Computed values

We ran r²SCAN on tetragonal FeGa2Te4 (P-42m, #111) (remark: not the ground state) and found that its min. optical phonon freq. at Γ (imag. as negative) is 56.53 cm^-1. We ran GGA-PBEsol on monoclinic PbCdSn2Se4 (P2/m, #10) and found that its min. optical phonon freq. at Γ (imag. as negative) is 34.13 cm^-1. When CaTi2O4-type magnesium aluminium oxide (+0.5% uniaxial strain along [001]) is calculated with GGA-PBEsol, the min. optical phonon freq. at Γ (imag. as negative) is 112.8 cm^-1, the average ε∞ is 3.333 and the directionally averaged long-wavelength refractive index is 1.825. In experiments on unstrained MgAl2O4 (Fd-3m), the electronic permittivity is 2.96 (square of refractive index). In experiments on unstrained MgAl2O4 (spinel, Fd-3m), the refractive index is 1.72 (visible light). When Mo3Cr5 (P4/mmm) is calculated with HSE, the min. optical phonon freq. at Γ (imag. as negative) is 55.41 cm^-1.